{"formula": "m-hafnium oxide", "case": "S-on-O substitution (SO), on the O site with 3 Hf neighbours at a mean 2.08 Å, net spin 0 μB at charge +6 and 1 μB at charge +5, in a metastable form at charge +6", "xc": "r2SCAN", "remark": "it has rearranged away from the named sites; the same atoms are lower as another defect; one charge is never the lowest (negative U); an unsure charge correction; this method missed its lab check", "charge-state transition level (+6/+5) referenced to the VBM [eV]": 0.05, "charge-state transition level (+6/+5) under the CBM [eV]": 4.53}